the Pu2TaRh9 (0001) surface (space group P-3m1) (t_film = 20.4 Å) was studied in r²SCAN+D3(BJ)-ATM, where its surface energy equals 2.12 J/m². Within r²SCAN+rVV10, the Zn2OS (110) surface (space group I-42d) (t_film = 8.7 Å) is found to have a surface energy of 0.89 J/m². Within r²SCAN+D3(BJ), the (11-20) surface of YAuO2 (space group R-3m) (12.4 Å film) is found to have a surface energy of 1.24 J/m². Within DFT-LDA, the Al2TeSe4 (100) surface (space group I4/m) (t_film = 11.2 Å) (remark: doubtful: it includes the strain energy of another functional's geometry) is found to have a surface energy of 0.34 J/m². Within GGA-PBEsol, the Na2AgAsS4 (100) surface (space group I-4) (t_film = 10.5 Å) is found to have a surface energy of 0.19 J/m². Within r2SCAN meta-GGA, the Ir8Rh (100) surface (space group I4/mmm) (t_film = 12.2 Å) is found to have a surface energy of 3.24 J/m². Within HSE12s, the Sr2Ag (101) surface (space group I4/mcm) (t_film = 15.8 Å) (remark: doubtful: it includes the strain energy of another functional's geometry) is found to have a surface energy of 0.40 J/m². Within r2SCAN meta-GGA, the In2AlNAs2 (100) surface (space group I-4m2) (t_film = 5.9 Å) is found to have a surface energy of 0.82 J/m². Within HSE06 hybrid DFT, the La6PS5 (010) surface (space group C2/m) (t_film = 6.2 Å) (remark: doubtful: it includes the strain energy of another functional's geometry) is found to have a surface energy of 0.94 J/m². the Mg3Y3Ir2Au (10-10) surface (space group P-62m) (t_film = 19.1 Å) was studied in GGA-PBEsol, where its surface energy equals 1.29 J/m². Measurements on ZnSe (F-43m) find a surface energy of 0.6 J/m² ((110) face, fracture energy, fracture experiments). Within PET-OMAD-S (machine-learned potential), the ZnSe (010) surface (space group Pmmn) (t_film = 6.1 Å) is found to have a surface energy of 0.25 J/m². the MnNi5 (100) surface (space group Cmmm) (t_film = 3.5 Å) was studied in MEAM (force field), where its surface energy equals 1.90 J/m². The (100) surface of W2Mo8Cr (space group C2/m) (7.6 Å film) was studied in BEEF-vdW (remark: doubtful: it includes the strain energy of another functional's geometry), where its surface energy equals 3.59 J/m². Within r2SCAN meta-GGA, the Sc2ZnAl (110) surface (space group P4/mmm) (t_film = 7.0 Å) is found to have a surface energy of 1.44 J/m². the Nb2WMo8 (110) surface (space group C2/m) (t_film = 9.3 Å) was studied in HSE06 hybrid DFT (remark: doubtful: it includes the strain energy of another functional's geometry), where its surface energy equals 3.61 J/m². Within r²SCAN+rVV10+SOC, the Ba2MgS2I2 (100) surface (space group I4/mmm) (t_film = 5.0 Å) (remark: doubtful: it includes the strain energy of another functional's geometry) is found to have a surface energy of 0.47 J/m².